DFT results

HfO2/SiO2 on Si(001), O vacancy (charge 0; 0.5 Å into the amorphous SiO2 from the SiO2/HfO2 interface nearest the channel's upper face; nearest its centre are Si at 1.5 Å, O at 2.0 Å and Hf at 2.0 Å) in a stack | PBEsol on HSE06 geometries (remark: atoms' shifts narrowly missed their lab check; one small model of the interface) | initial-state O 1s binding-energy shift caused by the defect (one atom 3.2 Å from the defect's centre) -0.03 eV | initial-state Si 2p binding-energy shift caused by the defect (one atom 3.4 Å from the defect's centre, the lower in value of 2 sorts there) -0.15 eV | initial-state Si 2p binding-energy shift caused by the defect (one atom 3.4 Å from the defect's centre, the higher in value of 2 sorts there) 0.36 eV | initial-state O 1s binding-energy shift caused by the defect (one atom 3.5 Å from the defect's centre) 0.01 eV | initial-state Si 2p binding-energy shift caused by the defect (one atom 3.8 Å from the defect's centre) -0.15 eV
amorphous HfO₂/amorphous SiO₂ heterostructure, O vacancy with added 2 F (charge 0; 0.8 Å into the amorphous HfO2 from the interface; nearest its centre are F at 0.9 Å, F at 1.3 Å and Hf at 1.8 Å) in a stack | PBEsol on HSE06 geometries (remark: atoms' shifts narrowly missed their lab check; one small model of the interface; includes a wider rearrangement of the stack) | initial-state O 1s binding-energy shift caused by the defect (one atom 3.6 Å from the defect's centre, the 2nd highest in value of 3 sorts there) -0.15 eV | initial-state O 1s binding-energy shift caused by the defect (one atom 3.6 Å from the defect's centre, the highest in value of 3 sorts there) 0.05 eV | initial-state Hf 4f binding-energy shift caused by the defect (one atom 3.7 Å from the defect's centre) 0.11 eV | initial-state O 1s binding-energy shift caused by the defect (one atom 4.1 Å from the defect's centre) -0.20 eV | initial-state Si 2p binding-energy shift caused by the defect (one atom 4.1 Å from the defect's centre) -0.13 eV | initial-state Si 2p binding-energy shift caused by the defect (one atom 4.2 Å from the defect's centre) 0.51 eV